| Compound | Space group | Method | Volume [Å³ per atom] |
|---|---|---|---|
| V5Mn4Fe | P4/mmm | r2SCAN | 13 |